Computed values

HfO2 in Pca21, neutral Hf vacancy, 24-atom cell; r²SCAN+D3(BJ)-ATM; total spin magnetic moment of the cell 4 μ_B; largest on-site spin moment 0.860 μ_B
orthorhombic WGeSi(0 0 1) slab in Cmcm, film thickness 11.6 Å; GGA-PBEsol (remark: doubtful: it includes the strain energy of another functional's geometry); surface energy γ 2.2 J/m2